First-principles data

[r2SCAN+rVV10] otherwise clean Si(001)-2×1 with rebonded SB steps, reaction H* + H* → H2(g) (recombinative desorption) at the two atoms of the upper terrace's last dimer (Ge-H and Ge-H), 4.73 nm² cell (remark: a structure isn't fully relaxed; the steps were kept buckled, though a level form with spins is lower in some methods): zero-point correction to the reaction energy (to the separated products) = -0.14 eV
[r2SCAN+rVV10] HfO2 (amorphous), reaction Hf-O + H2O → Hf-OH + H-O of one molecule with one Hf-O bond, one representative bond, d(Hf–O) = 2.48 Å, forming ∠Hf–O–Hf = 96° and 138°, attacked Hf bound to 7 O, leaving O to 3 Hf (remark: a learned potential made the glass; other bonds change too; includes a lasting rearrangement of the glass; the search may have missed a lower form): zero-point correction to the reaction energy (from the free gas and the empty glass) = 0.13 eV
[r2SCAN+rVV10] Mo(110) with 8.0 F per nm² on its terrace, etch step *MoOF2 + *F → MoOF3(g) (the Mo is an adatom, and takes F from the terrace), 1.12 nm² cell (remark: the open-shell product is less sure): zero-point correction to the reaction energy (to the separated products) = -0.04 eV
[r2SCAN+rVV10] clean (001) surface of anatase TiO2, etch step HBr(g) → Br (on 1 Ti) + H (on 1 O) (HBr splitting its H-Br bond, starting over Ti and O), 1.28 nm² surface cell: zero-point correction to the reaction energy (from the separated reactants to the product) = 0.13 eV
[r2SCAN+rVV10] hydroxylated α-cristobalite SiO2(101) (4.9 OH/nm², single silanols), etch step (*CH2)SiF2(CH3) + HF(g) + NH3(g) → *CH3 + NH3(g) + SiF3(CH3)(g) (HF breaking the last Si-C back bond, with NH3 as the proton's relay), 1.63 nm² surface cell: zero-point correction to the reaction energy (from the separated reactants to the separated products) = 0.07 eV
[r2SCAN+rVV10] clean Si(001)-(2×1) apart from the reaction site, reaction BH* → B* + H* (decomposition of an adsorbed fragment; the group's H moves to a surface Si atom that is bonded to its site) bridging neighbouring atoms of two dimers in one row (Si and Si), 2.36 nm² surface cell (remark: a state with two lone dangling bonds may have a lower, spin-polarized form; its electronic state is in doubt; the surface rearranged as it relaxed): zero-point correction to the reaction energy = -0.03 eV
[r2SCAN+rVV10] Cu(111) with a terrace Br coverage of 4.6 nm⁻², etch step *CuBr + *Br → CuBr2(g) (the Cu is an adatom, and takes Br from the terrace), 0.88 nm² surface cell (remark: the open-shell product is less sure): zero-point correction to the reaction energy (to the separated products) = -0.02 eV
[r2SCAN+rVV10] clean Si(001)-2×1, reaction Te (adatom) + Si (top layer) → Te (top layer) + Si (adatom) (an adatom's exchange into the top layer), 2.36 nm² cell: zero-point correction to the reaction energy = -0.03 eV
[r2SCAN+rVV10] AlN (amorphous), reaction Al-N + H2O → Al-OH + H-N of one molecule with one Al-N bond, single representative site, r(Al–N) = 1.83 Å, 4 N on the attacked Al, 4 Al on the leaving N, angles to the bond 104°/108°/114° (remark: a learned potential made the glass; other bonds change too; the molecule falls apart with no barrier; the attacked bond doesn't fully break): zero-point correction to the reaction energy (from the free gas and the empty glass) = 0.15 eV
[r2SCAN+rVV10] pristine Rh(111) surface, reaction B2H6 → H* + B2H5* (dissociative adsorption), 0.99 nm² surface cell (remark: other bonds change too; r2SCAN+rVV10's magnetism here may be an artefact): zero-point correction to the reaction energy (from the separated reactants to the product) = -0.17 eV
[r2SCAN+rVV10] β-Si3N4(0001) with a NH2 coverage of 6.0 nm⁻² and a NH coverage of 6.0 nm⁻², etch step (*N)2SiF2 + NH3(g) → (*N)SiF2(NH2) + *NH (NH3 breaking the Si-N back bond; once the site has reacted with 1 HF; the site also has a dative bond to *NH2), 1.50 nm² surface cell (remark: other bonds change too): zero-point correction to the reaction energy (from the separated reactants to the product) = 0.06 eV
[r2SCAN+rVV10] Ag(111) with a terrace Cl coverage of 0.9 nm⁻², etch step *AgCl + *Cl → AgCl2(g) (the Ag is an adatom, and takes Cl from the terrace), 1.15 nm² surface cell (remark: the open-shell product is less sure): zero-point correction to the reaction energy (to the separated products) = -0.01 eV
[r2SCAN+rVV10] Si2N2O (amorphous), reaction Si-N + HBr → Si-Br + H-N of one molecule with one Si-N bond, single representative site, d(Si–N) = 1.76 Å, attacked Si coordination: 1 O + 3 N, leaving N coordination: 3 Si, ∠Si–N–Si = 134° and 139° to the breaking bond (remark: a learned potential made the glass; the molecule splits at another bond first): zero-point correction to the reaction energy (from the free gas and the empty glass) = 0.18 eV
[r2SCAN+rVV10] clean IrO2(110), etch step HBr(g) → Br (on 1 Ir) + H (on 1 O) (HBr splitting its H-Br bond, starting over Ir and O), 1.20 nm² surface cell: zero-point correction to the reaction energy (from the separated reactants to the product) = 0.20 eV
[r2SCAN+rVV10] Pt(111) with a terrace Cl coverage of 5.6 nm⁻², etch step *PtCl3 + *Cl → PtCl4(g) (the Pt is an adatom, and takes Cl from the terrace), 1.07 nm² surface cell (remark: its electronic state is in doubt; the open-shell product is less sure): zero-point correction to the reaction energy (to the separated products) = -0.03 eV
[r2SCAN+rVV10] Ru(0001) with a terrace Cl coverage of 1.0 nm⁻², etch step *RuCl3 + *Cl → RuCl4(g) (the Ru is an adatom, and takes Cl from the terrace), 1.01 nm² surface cell (remark: a structure isn't fully relaxed; the initial surface has a lower form; the open-shell product is less sure): zero-point correction to the reaction energy (to the separated products) = -0.03 eV
[r2SCAN+rVV10] bare GaN(10-10), etch step *Ga + *NH2 + HCl(g) → *Ga-Cl + NH3(g) (HCl turning NH2 into NH3; once the site has reacted with 2 HCl), 0.99 nm² cell: zero-point correction to the reaction energy (from the separated reactants to the separated products) = 0.03 eV
[r2SCAN+rVV10] Ir(111) with a terrace O coverage of 1.0 nm⁻², etch step *IrO2 + *O → IrO3(g) (the Ir is an adatom, and takes O from the terrace), 1.02 nm² surface cell (remark: the open-shell product is less sure): zero-point correction to the reaction energy (to the separated products) = -0.04 eV
[r2SCAN+rVV10] otherwise H-terminated 4H-SiC(0001) with bilayer steps, reaction Br* + H* → HBr(g) (recombinative desorption) at an atom of a step's edge and the lower terrace's nearest (C-Br and Si-H), 2.62 nm² surface cell (remark: a state with two lone dangling bonds may have a lower, spin-polarized form): zero-point correction to the reaction energy (to the separated products) = -0.13 eV
[r2SCAN+rVV10] adsorbate-free rutile-type SnO2(110), etch step HF(g) → F (on 1 Sn) + H (on 1 O) (HF splitting its H-F bond, starting over Sn and O), 1.29 nm² surface cell (remark: sensitive to the slab's thickness): zero-point correction to the reaction energy (from the separated reactants to the product) = 0.12 eV
[r2SCAN+rVV10] otherwise H-terminated Ge(001)-(2×1), reaction GeCl2(g) → GeCl2* (addition to dangling bonds; the Ge atom bridges the two sites) at the two atoms of one dimer (bare Ge and bare Ge), 2.56 nm² surface cell: zero-point correction to the reaction energy (from the separated reactants to the product) = 0.04 eV
[r2SCAN+rVV10] pristine bixbyite In2O3(111) surface, etch step HBr(g) → Br (on 3 In) + H (on 1 O) (HBr splitting its H-Br bond, starting over In and O), 1.78 nm² surface cell: zero-point correction to the reaction energy (from the separated reactants to the product) = 0.16 eV
[r2SCAN+rVV10] hydroxylated α-Al2O3(0001), with 15.3 bridging OH per nm², reaction O-H* + (O)2HfCl2* → (O)3HfCl* + HCl (later ligand exchange; following O-H* + HfCl4 → O-HfCl3* + HCl and then O-H* + O-HfCl3* → (O)2HfCl2* + HCl; the grafted Hf is bonded to two O and two OH of the surface), 1.37 nm² cell: zero-point correction to the reaction energy (to the separated products) = -0.15 eV
[r2SCAN+rVV10] clean InP(110) surface, reaction CBr4(g) → CBr3* + Br* (dissociative adsorption; CBr3 goes to the P atom and Br to the In atom) at two top atoms that surface each other across a trough (bare In and bare P), 1.47 nm² surface cell (remark: other bonds change too): zero-point correction to the reaction energy (from the separated reactants to the product) = 0.00 eV
[r2SCAN+rVV10] bare Ge(001)-2×1 surface, reaction P (second layer) + Ge (top layer) → P (top layer) + Ge (second layer) (direct exchange between the top two layers; the two bonded atoms swap places directly, with no adatom or vacancy to help), 2.56 nm² surface cell: zero-point correction to the reaction energy = 0.01 eV
[r2SCAN+rVV10] W(110) with 0.9 I per nm² on its terrace, etch step *WI2 + *I → WI3(g) (the W is an adatom, and takes I from the terrace), 1.13 nm² cell (remark: other bonds change too; the open-shell product is less sure): zero-point correction to the reaction energy (to the separated products) = -0.03 eV
[r2SCAN+rVV10] InGaZnO4 (amorphous), reaction Ga-O + HF → Ga-F + H-O of one molecule with one Ga-O bond, one scissile bond of 1.89 Å chosen for a low-energy product, 5 O around the attacked Ga, 2 Ga and 1 Zn around the leaving O at 96° and 149° to the scissile bond (remark: a learned potential made the glass; other bonds change too; the molecule falls apart with no barrier; the attacked bond doesn't fully break): zero-point correction to the reaction energy (from the free gas and the empty glass) = 0.10 eV
[r2SCAN+rVV10] Hf2Si2O5N2 (amorphous), reaction Hf-N + H2O → Hf-OH + H-N of one molecule with one Hf-N bond, one typical 2.12 Å bond, attacked Hf coordination: 3 O + 2 N, leaving N coordination: 1 Si + 2 Hf, angles to the bond at that N: 99°, 135° (remark: a learned potential made the glass; other bonds change too; the attacked bond doesn't fully break): zero-point correction to the reaction energy (from the free gas and the empty glass) = 0.13 eV